amorphous SiO2 surface with an OH density of 4.1 nm⁻², reaction O-H* + Hf(MeCp)2Me(OMe) → O-Hf(MeCp)2(OMe)* + CH4 (Hf(MeCp)2Me(OMe) = methoxo(methyl)bis(methylcyclopentadienyl)hafnium), 1.45 nm² cell, gas at 10 Pa by transition-state theory on r2SCAN+rVV10 (remark: this method missed its lab check on sticking probabilities; a lower path may exist; one patch of a glass that a learned potential made; the reference surface relaxed to a lower form; the slab has a lower form; with estimated vibrations) → Arrhenius E_a of the reaction from the adsorbed state at 250 °C 0.74 eV, log10(ν / s⁻¹) of the reaction out of the adsorbed state at 250 °C 12.4, log10 of the first-order rate constant for reaction of the adsorbed species, in s⁻¹, at 250 °C 5.2, log10 of the backward rate constant (s⁻¹) at 250 °C -6.2, log10 of the reactive uptake coefficient at 250 °C -0.8